Calculated properties

* wurtzite GaN in P63mc, Ge on Ga's site next to Mn on Ga's site, charge +1, spin 2, about C1 symmetry, nucleus: Ga with 4 N at 1.93 to 1.95 Å, 3.21 Å from the atom with the most spin: DD-PBE0 on HSE06 geometries (remark: the isotropic part lacks core polarization) gallium-69 contact hyperfine constant 15.8 MHz, anisotropic part (A∥ − a_iso)/2 of the ⁶⁹Ga hyperfine interaction 1.07 MHz
* beta-Ga2O3 in C2/m, Mg on Ga's site next to Zn on Ga's site, charge -1, spin 1/2, on the Ga site with 4 O at a mean 1.84 Å and the Ga site with 6 O at a mean 2.00 Å, about C1 symmetry, nucleus: Ga with 6 O at 1.94 to 2.10 Å, 3.4 Å from the atom with the most spin: DD-PBE0 on HSE06 geometries (remark: the isotropic part lacks core polarization) gallium-69 contact hyperfine constant -10.3 MHz, anisotropic part (A∥ − a_iso)/2 of the ⁶⁹Ga hyperfine interaction 0.41 MHz